DFT results

formula & symmetry & system & theory & energy relative to the Cm ordering with 48% unlike pairs [meV/atom] \\
\hline
magnesium zinc oxide Mg$_3$Zn$_4$O$_7$ & #8 & ordered, space group Cm, 43% unlike pairs & r2SCAN & 0.769 \\